Calculated properties

Hf$_{0.5}$Zr$_{0.5}$O$_2$:Sr (Pca2₁, 3.12% cation-site substitution, 1.56% of O sites vacant for charge balance), epitaxially strained to the (001) plane of the polar phase at +3% biaxial strain, in its own lowest-energy orientation, single Zr$_{16}$Hf$_{15}$SrO$_{63}$ SQS
functional: HSE06 on r²SCAN+rVV10 geometries
remark: not checked against measurements
computed bandgap (counting any defect levels): 5.20 eV

a (001) superlattice of anatase TiO2 and SiO2, 2 and 1 cation planes in turn, stress-free, space group C2/c
functional: DD-PBE0 on r²SCAN+rVV10 geometries
remark: not checked against measurements
computed bandgap: 3.80 eV

t-HfO$_2$:Y (P42/nmc) with 12.5% Y on the cation sublattice and 3.12% charge-compensating V_O on the O sublattice, epitaxially strained to the (111) plane of the polar phase at +2% biaxial strain, in its own lowest-energy orientation, single Hf$_{28}$Y$_4$O$_{62}$ SQS
functional: r²SCAN+rVV10
remark: not checked against measurements; the tetragonal cell is distorted, and is tetragonal only on average
computed bandgap (counting any defect levels): 4.71 eV

polar orthorhombic (Pca21) ZrO2 with C on 1.56% of the anion sites and compensating vacancies on 1.56% of the O sites, stress-free, Zr32CO62 cell, lowest unconstrained path found for polarization reversal in 32 formula units
functional: HSE06 on r²SCAN+rVV10 geometries
computed bandgap (at the transition state): 3.96 eV

ZrO$_2$:Y (Pca2₁, 12.5% cation-site substitution, 3.12% of O sites vacant for charge balance), epitaxially strained to the (001) plane of the polar phase at -2% biaxial strain, in its own lowest-energy orientation, single Zr$_{28}$Y$_4$O$_{62}$ SQS
functional: r2SCAN
remark: not checked against measurements
computed bandgap (counting any defect levels): 3.95 eV

tetragonal (P42/nmc) Hf0.25Zr0.75O2 with Al on 12.5% of the cation sites and compensating vacancies on 3.12% of the O sites, stress-free, one quasi-random Zr21Hf7Al4O62 cell
functional: HSE06 on r²SCAN+rVV10 geometries
remark: not checked against measurements; the tetragonal cell is distorted, and is tetragonal only on average
computed bandgap (counting any defect levels): 5.43 eV

perovskite SrHfO$_3$ supercell of 8 formula units with 1 Hf replaced by W and 1 Sr removed, lowest-energy configuration found, zero stress, space group P1
functional: HSE06 on r²SCAN+rVV10 geometries
remark: not checked against measurements
computed bandgap: 3.89 eV

bilayer of GaSe-type Ga2SSe (Se-Ga-Ga-S from the bottom) on GaS in AbbA CaaC stacking, sites labeled bottom to top, uppercase for anions and lowercase for cations, strained to the same lattice parameter
functional: LDA
remark: not checked against measurements
computed bandgap: 1.79 eV

layered hexagonal (held flat) AlN with Mg on 8.33% of the cation sites and Hf on 8.33% of the cation sites, clamped to the wurtzite phase's (0001) plane at +3% biaxial strain, one quasi-random Al40Mg4Hf4N48 cell
functional: HSE06 on r²SCAN+rVV10 geometries
remark: this method missed its lab check
computed bandgap (counting any defect levels): 3.20 eV

monoclinic (P21/c) HfO2 with Pr on 6.25% of the cation sites and compensating vacancies on 1.56% of the O sites, stress-free, one quasi-random Hf30Pr2O63 cell
functional: HSE06 on r²SCAN+rVV10 geometries
remark: not checked against measurements; 4f levels left out
computed bandgap (counting any defect levels): 5.07 eV

polar orthorhombic (Pca21) HfO$_2$ with Al on 6.25% of the cation sites and Ta on 6.25% of the cation sites, epitaxially strained to the (001) plane of the polar phase at -2% biaxial strain, in its own lowest-energy orientation, single Hf$_{28}$Al$_2$Ta$_2$O$_{64}$ SQS
functional: r²SCAN+rVV10
remark: not checked against measurements
computed bandgap (counting any defect levels): 4.26 eV

an SnS-type monolayer of Sn2STe (Sn and S above, Sn and Te below), relaxed from a polar start
functional: LDA
remark: not checked against measurements
computed bandgap: 0.61 eV

Zr-site-substituted SrZrO$_3$ in the perovskite structure (1 Si per 8 f.u.), fully relaxed, space group R$\bar{3}$
functional: DD-PBE0 on r²SCAN+rVV10 geometries
remark: not checked against measurements
computed bandgap: 5.57 eV

parallel bilayer of Bi2Se3 in AbCaB CaBcA stacking, site order: bottom to top, uppercase = anion
functional: r²SCAN+rVV10
remark: not checked against measurements
computed bandgap: 0.85 eV

PtSSe(Se-Pt-S)/HfS$_2$ in AbC BcA stacking, PtSSe on top and its atoms listed from the bottom, sites labeled bottom to top, uppercase for anions and lowercase for cations, strained to the same lattice parameter
functional: optB86b-vdW
remark: not checked against measurements
computed bandgap: 0.54 eV

t-HfO$_2$:Er (P42/nmc) with 6.25% Er on the cation sublattice and 1.56% charge-compensating V_O on the O sublattice, epitaxially strained to the (111) plane of the polar phase at -2% biaxial strain, in its own lowest-energy orientation, single Hf$_{30}$Er$_2$O$_{63}$ SQS
functional: HSE06 on r²SCAN+rVV10 geometries
remark: not checked against measurements; the tetragonal cell is distorted, and is tetragonal only on average; 4f levels left out
computed bandgap (counting any defect levels): 5.97 eV